Computed values

WC run on Nb2Sn (Fmmm) finished: DOS within ~0.4 eV of E_F = 0.561 states/eV per atom
r2SCAN run on Hf2ZrTi3N6 (C2/m), at p = 9 GPa (remark: without LO-TO splitting) finished: highest optical phonon frequency at Γ = 577 cm-1
SCAN run on SnZn3Te4 (P-43m) finished: DOS within ~0.2 eV of E_F = 0.157 states/eV per atom
PBEsol run on YSc2AlN4 (R-3m), +1.6% biaxial (10-10) strain at constant perpendicular cell length finished: lowest zone-center optical phonon frequency (negative if imaginary) = 124.7 cm-1
PBEsol run on PbGe4SeTe4 (I4/mmm) finished: lowest zone-center optical phonon frequency (negative if imaginary) = -84.90 cm-1
HISS run on TaNbAs2O10 (Amm2), on the lattice of TaNbV2O10 finished: calculated energy band gap = 5.6 eV
HISS run on Mg2HfTiO6 (R3), -0.75% uniaxial strain along [0001] finished: calculated E_g^dir = 6.356 eV
PBEsol run on VRuAgZn (F-43m) finished: calculated energy band gap = 0.0 eV